* gaseous Au(CNMe)⁺, singlet, cation of: (methyl isocyanide)gold: ωB97X-D3(BJ) Au-C distance (center to ligand) 1.962 Å